At the r2SCAN+rVV10 level, the (02-21) surface of RhTe6Br3 [R-3c, #167] (outermost layer 2 Te, subsurface Te) shows a surface relaxation Δz of the outer Te atoms (relative to the slab center, outward positive) of -0.07 Å. At the r2SCAN+rVV10 with HSE06 band edges level, Li on Cd's site in MgCdZn2Se4 [I-42m] (remark: further charges may be stable) shows a (−1/0) CTL above the VBM of 0.43 eV and a (−1/0) CTL below the CBM of 2.00 eV. According to r2SCAN with HSE06 band edges, a gallium vacancy defect in Ga2CaO4 [Pna21, #33] (site 4a at 0.15 0.24 0.35) (remark: further charges may be stable) has a (−3/−1) CTL above the VBM of 2.49 eV and a (−3/−1) CTL below the CBM of 2.38 eV. At the HSE06 level, a barium vacancy defect in Tb2BaS4 [Pnma, #62] (remark: 4f levels left out) shows a (0/+2) CTL above the VBM of 0.42 eV, a (0/+2) CTL below the CBM of 2.16 eV, a (−2/0) CTL above the VBM of 0.73 eV and a (−2/0) CTL below the CBM of 1.85 eV. At the HSE06 level, a calcium vacancy defect in Ca4P6O19 [P-1, #2] (site 2i at 0.19 0.01 0.63) (remark: further charges may be stable) shows a (−1/0) CTL above the VBM of 1.50 eV, a (−1/0) CTL below the CBM of 5.93 eV, a (−2/−1) CTL above the VBM of 1.61 eV and a (−2/−1) CTL below the CBM of 5.82 eV. At the HSE06 level, silicon on the aluminum site in rhombohedral AlBiO3 [R3c, #161] shows a (0/+1) CTL above the VBM of 4.14 eV and a (0/+1) CTL below the CBM of 0.00 eV. At the HSE06 level, Si on C's site in 4H-SiC [P63mc] shows a magnetic moment (q = +1) of 1 Bohr magnetons and a magnetic moment (q = 0) of 0 Bohr magnetons. According to r²SCAN, the (0001) surface of Sn3Ca9N2 [P-3m1, #164] (outermost layer Sn, subsurface 3 Ca) has a WF of 3.74 eV.